Simulation summary

Formula & Symmetry & System & Theory & Remark & Result \\
\hline
(10-10) Y3RhGa3Si2 surface & P-62m, No. 189 & film thickness 5.9 Å & DFT (PBEsol) & - & workfunction 3.34 eV \\
Ba2Pt4GeSb3 & P-4m2 & - & r2SCAN meta-GGA & - & lattice parameter along the a axis 4.717 Å; lattice parameter c 10.55 Å; calculated density 10.56 g/cc; average nearest-neighbor distance ⟨dNN⟩ 2.847 Å; average bond length from Ba to its 18 closest atoms 3.608 Å \\
Si7C3Ge4 & P1, No. 1 & - & r2SCAN meta-GGA & - & electronic density of states near the Fermi level (within about 0.4 eV) 0.070 states/eV per atom \\
ZrWGe & Pnma, No. 62 & - & MS1 & - & electronic density of states near the Fermi level (within about 0.4 eV) 0.405 states/eV per atom \\
TaW6 & I4/mmm & Mn substituting for W (site 3 of 3), 1 in 30 & DFT (PBEsol) & - & lattice parameter along the a axis 3.160 Å; lattice parameter c 22.16 Å; ⟨d⟩ from the doped site to its 8 NNs 2.709 Å; atomic volume change ΔΩ/Ω0 -0.718 % \\
(110) AgCuSn surface & F-43m, No. 216 & film thickness 6.4 Å & optB86b-vdW & doubtful & electronic density of states near the Fermi level (within about 0.2 eV) 0.404 states/eV per atom \\
Rb3LuSc2Po6 & C2/m, No. 12 & - & r2SCAN meta-GGA & - & formation energy per atom -1.24 eV per atom \\
ordered Sn0.75Si0.25O2 & P-4m2, No. 115 & - & LAK & doubtful & mh* (harmonic average over directions) 3.457 m_e \\
TiV2NiSi2 & R-3m, No. 166 & - & HSE06 hybrid DFT & doubtful: it includes the strain energy of another functional's geometry & formation energy per atom -0.04 eV per atom \\
strontium fluorotitanate (SrTiF6) & R-3m, No. 166 & (11-20)-oriented surface, film thickness 7.2 Å & r2SCAN meta-GGA & - & surface energy γ 0.16 J m⁻² \\
(110) Ti5Mo surface & P-1, No. 2 & film thickness 10.5 Å & mTASK & - & workfunction 3.31 eV \\
Sc6Te2Se & C2/m & (010) surface, 3.8 Å film & vdW-DF-cx & doubtful: it includes the strain energy of another functional's geometry & surface energy γ 1.40 J m⁻² \\